Simulation summary

We ran DFT (r2SCAN) on a Ga atom (bonded to 5 O at 1.92 to 2.04 Å) in gallium zinc oxide (amorphous, 5 Ga per 1 Zn) (pristine structure from quench run 4) (remark: such values missed their lab check; a learned potential made the glass) and found that its ⁷¹Ga quadrupolar coupling constant C_Q is 10.4 MHz and its EFG tensor asymmetry is 0.49. When N on O's site next to Ti on Hf's site in HfO2 (Pca21) (charge 0, spin 1/2, on the O site with 3 Hf at a mean 2.10 Å, about C1 symmetry, nucleus: O with 2 Hf at 2.04 to 2.14 Å and 1 Ti at 2.07 Å, 2.61 Å from the atom with the most spin) is calculated with DD-PBE0 on HSE06 geometries (remark: this charge is never the stable one; the electron may be partly the host's own), the ¹⁷O hyperfine coupling (A_xx + A_yy + A_zz)/3 is -8.53 MHz, the anisotropic part b of the ¹⁷O hyperfine interaction (A∥ = a_iso + 2b) is -6.43 MHz, the eQV_zz/h at the ¹⁷O nucleus is 1.81 MHz and the Voronoi spin population of the atom is 0.036 electrons. When the elementary step Ir(acac)3* → Ir(CH₃C(O)CC(CH₃)O)(acac)2* + H* on Ir(211) with 2.2 Si nm⁻² preadsorbed (1.82 nm² cell, acac: acetylacetonate) is calculated with r²SCAN+rVV10//rev-vdW-DF2 (remark: the same calculation in rev-vdW-DF2 missed its lab check on clean surfaces' barriers; the barrier may be far too high, as the path may not begin at the reactant's lowest pose; the clean surface was searched harder than the layer), the ΔE_TS relative to the clean surface (gas-phase reference for both) is 0.72 eV. We ran LAK on r²SCAN geometries on InAlP₂ in space group P-4m2 doped to 3.4×10²⁰ cm⁻³ with Se on the P sublattice (1.56% of sites) (chemically ordered alloy, periodic neutral impurities, r2SCAN lattice of the undoped host, spin-orbit coupling neglected) (remark: not checked against measurements) and found that its shift with doping of the lowest-lying state of the split conduction band minimum (CBM) is -0.089 eV, its unfolding weight of the lowest-energy CBM sublevel is 43 %, its doping-induced shift of the second-lowest level of the split conduction band edge is 0.009 eV and its spectral weight of the first excited sublevel of the split conduction band minimum (CBM) is 50 %. When (0001) cleavage through a layer of substitutional Ta on Ru sites in Ru (P6₃/mmc) (3.95 Ta atoms/nm² (1 per 4 primitive surface cells), charge-neutral supercell, cleaved between atomic layers 2.13 Å apart) is calculated with DFT (r2SCAN) (remark: not checked against measurements), the change in rigid work of separation per Ta atom relative to the pure crystal is -0.03 eV, the peak tensile stress in unrelaxed cleavage is 39.1 GPa and the change in peak cohesive stress (σ_max − σ_max,pure)/σ_max,pure is -1.4 %. We ran HSE06 on r²SCAN geometries on MgZnO2 (Pmc21) with F on 3.12% of the O sites (1.3×10²¹ cm⁻³) (ordered alloy, periodic array of neutral dopants, site beside 2 Mg and 2 Zn, at the undoped r2SCAN lattice, site symmetry m, no spin-orbit coupling) (remark: not checked against measurements; another form is close in energy, and other methods may prefer it) and found that its free electrons per dopant is 1. We ran DFT (r2SCAN) on an O atom (bonded to 2 Ga and 1 Zn; 2.90 Å from the defect) at an O vacancy (charge +2; the missing O was bonded to 2 Ga and 1 Zn; nearest metals Zn at 2.0 Å, Ga at 2.2 Å, Ga at 2.9 Å, Zn at 3.3 Å and Ga at 3.5 Å) in amorphous Ga-Zn oxide (Ga:Zn = 1:1) (remark: such values missed their lab check; a learned potential made the glass) and found that its ¹⁷O quadrupolar coupling constant C_Q is 5.15 MHz and its EFG tensor asymmetry is 0.37. We ran RPBE on rescaled r²SCAN geometries on a free-standing 1.11 nm thick (001) film of NiSi (Pnma) (16 atomic layers, both faces Si-terminated and cut 0.59 Å above the next Ni layer, with 5.9 Cl atoms/nm² adsorbed in an ordered layer on the top face) (remark: this method missed its lab check on elements' work functions) and found that its electron work function W, mean of the top and bottom sides is 4.74 eV. We ran r²SCAN+rVV10//rev-vdW-DF2 on Rh(CH2CHCH2)(CO)2 adsorbed on Rh(111) precovered with 2.0 CH2CHCH2 per nm² (1.01 nm² cell) (remark: the same calculation in rev-vdW-DF2 missed its lab check on clean surfaces; the slab's lower magnetic state isn't used) and found that its chemisorption or physisorption energy (negative if bound) is -3.72 eV and its adsorption energy relative to that on the clean surface (positive = destabilized) is 0.06 eV. When the (Be_Si + Fᵢ) complex in 4H-SiC (P6₃mc) (4H polytype, charge 0, spin 1/2, on the hexagonal site of Si, about Cs symmetry, nucleus: C with 3 Si at 1.84 to 1.85 Å, with the most spin) is calculated with hybrid DFT (HSE06), the isotropic ¹³C hyperfine coupling constant is 74.2 MHz, the b(¹³C) (where A∥ = a + 2b) is 61.3 MHz, the Voronoi spin population of the atom is 0.657 electrons, the PAW-sphere s spin population of the atom is 0.022 electrons and the net p-electron spin within the atom's projector augmented-wave sphere is 0.345 electrons. We ran rev-vdW-DF2 on Cu(acac)2 adsorbed on Al-terminated θ-CuAl2(001) precovered with 16.4 H per nm² (1.83 nm² cell, acac: acetylacetonate) (remark: the surface itself rearranges; the layer rearranges into a higher form than its reference, and a lower one may exist; may include a further rebuilding of the surface) and found that its nearest-neighbor distance from adsorbate Cu to surface Cu is 2.34 Å, its minimum adsorbate–surface Cu–Al distance is 2.56 Å, its minimum adsorbate–surface O–Al distance is 1.85 Å, its longest C–C bond in the adsorbed species is 1.49 Å, its longest Cu–O bond in the adsorbed species is 2.23 Å and its longest C–O bond in the adsorbed species is 1.32 Å. We ran r²SCAN+rVV10//rev-vdW-DF2 on the surface reaction SiBrI(a) → SiI(a) + Br(a) on the Si termination of HfSi(210) (unit cell axes b < c < a) (remark: the same calculation in rev-vdW-DF2 missed its lab check) and found that its reaction barrier measured from the adsorbed reactant is 0.15 eV. When Co on Zr's site in monoclinic ZrO2 (P21/c) (charge 0, spin 5/2, about C1 symmetry, nucleus: Zr with 7 O at 2.05 to 2.26 Å, 3.8 Å from the atom with the most spin) is calculated with PBEsol on HSE06 geometries (remark: hardly checked against measurements for such a metal; the isotropic part lacks core polarization), the anisotropic component (A∥ − A_iso)/2 of the ⁹¹Zr hyperfine tensor is -0.77 MHz. We ran harmonic transition-state theory on RPBE//rev-vdW-DF2 on *HCOOH → *CHOH + *O on PF₃*-precovered Mo(110), 3.6 PF₃* nm⁻² (surface cell area 1.12 nm²) (remark: any barrier to entering the layer is left out) and found that its log₁₀ of the reaction probability per gas-surface collision at 300 °C, without blocking by the layer is -1.6. We ran r²SCAN on HSE06 geometries on Cr_Si in sinoite (Si₂N₂O) (charge +1, spin 1/2, about C1 symmetry, nucleus: Cr with 1 O at 1.70 Å and 3 N at 1.75 to 1.77 Å, part of the defect and with the most spin) and found that its Voronoi spin population of the atom is 1.057 electrons. We ran hybrid DFT (HSE06) on N_B in cubic BN (charge -1, spin 1/2, about Cs symmetry, nucleus: N with 2 N at 1.43 Å, part of the defect, 1.9 Å from the atom with the most spin) and found that its net p-electron spin within the atom's projector augmented-wave sphere is 0.259 electrons. When the band of the scissor of NH2 bonded to Si (mixed with the scissor of NH2 bonded to Hf; 3 modes per cell) at the reacting site before the step N-H* + N-Hf(NH2)3* → (N)2Hf(NH2)2* + NH3 (earlier: HfCl4 binds at N-H and loses Cl as HCl, then NH3 replaces the grafted group's Cl with NH2, releasing HCl (three times)) on β-Si₃N₄(0001) with 6.0 NH₂/nm² and 6.0 NH/nm² (cell area 1.5 nm²) is calculated with rev-vdW-DF2 (remark: such values missed their lab check in r2SCAN+rVV10), the intensity-weighted mean harmonic frequency is 1532 cm^-1. We ran ωB97M-V/SMD//B3LYP-D4 with 12 explicit outer waters on the conversion of aqueous [Bi(CH₃N₅)(OH)(H₂O)₄]²⁺ to [Bi(CH₃N₅)₂(OH)₂(H₂O)₂]⁺ by uptake of CH₂N₅⁻ and loss of H₂O (ligand, in any protonation state: 5-aminotetrazolate) (remark: this method missed its lab check; the method's mean absolute error on like measurements is 2.5 log units) and found that its base-10 logarithm of the binding constant K at 25 °C is 2.0 and its standard Gibbs free energy of reaction at 25 °C is -11.7 kJ/mol. When the recoil ejection of CuCl from the surface of initially bare Cu(100), then modified (added Cl: 7.9 per nm²) (kick along the outward normal to the group CuCl as a whole with ligands that it shared with its neighbours, which has 8 Cu-Cu, 1 Cu-Cl and 3 Cl-Cu bonds to the surface and whose Cu lies 1.66 Å below the highest atom, 1.01 nm² cell at 0 K) is calculated with r²SCAN molecular dynamics (remark: this method missed its lab check on differences between elements' cohesive energies; it probably has to squeeze past another atom; the threshold for a recoil of one of its atoms alone could be quite different), the minimum recoil energy for ejection is 6.36 eV and the ratio of threshold recoil energy to frozen-atom removal energy is 1.40. When cleavage through a sheet of Cu on Ti sites in the (100) plane of TiN (Fm-3m) (2.79 Cu per nm² or 1 per 4 primitive cells of the plane, neutral cell, cut between atomic planes 2.12 Å apart, with Ti and N outermost on both sides) is calculated with DFT (r2SCAN), the cleavage stress σ at an opening of 2.2 Å (unrelaxed) is 2.49 GPa. When the (N_O + N_O) complex in tetragonal rutile SnO₂ (charge state +2, C1 symmetry) is calculated with HSE06 at r²SCAN's lattice, the d(N–N) at the defect is 1.276 Å. We ran r²SCAN+rVV10 on (001)-oriented polar orthorhombic ZrO₂ (space group Pca2_1) between short-circuited titanium-terminated TiN(111) electrodes (single-domain film with 10 cation layers, abrupt contacts to rock-salt TiN strained to the film's lattice, zero of polarization at cubic fluorite, first layer at the contact that the polarization points away from) (remark: not checked against measurements) and found that its local density of states at the Fermi energy in cation plane 7 is 0.0079 per eV per cation, its local density of states at the Fermi energy in cation plane 8 is 0.078 per eV per cation, its local density of states at the Fermi energy in cation plane 9 is 0.11 per eV per cation and its local density of states at the Fermi energy in cation plane 10 is 0.34 per eV per cation. When Cl_O in α-Ga₂O₃ (R-3c) (net charge +1 e) is calculated with DFT (r2SCAN), the Cl–Ga distance to the 2 nearest Ga neighbors is 2.21 Å, the longitudinal force constant Φ_L(Cl–Ga) for the 2 Ga atoms nearest to Cl is 8.1 eV/Å², the interatomic distance r(Cl–Ga) to the 3rd through 4th closest Ga atoms is 2.37 Å and the spring constant for stretching between chlorine and the 3rd to 4th closest gallium atoms is 3.8 eV/Å². We ran PBEsol ΔSCF on r²SCAN+rVV10 geometries on an F atom (bonded to 2 Al of the surface; F-surface Al 1.90 to 1.91 Å) of reacted F2 (split into 2 × F (on Al)) on amorphous Al₂O₃ bearing 7.2 fluorine atoms per square nanometer (surface concentration Γ = 0.90 nm⁻²) (remark: not checked against measurements; one small patch, and a learned potential made the glass; the surface is metastable, as it has a lower form; other products may be lower) and found that its F 1s binding energy minus that of F bonded to F in gaseous F₂ is -5.22 eV.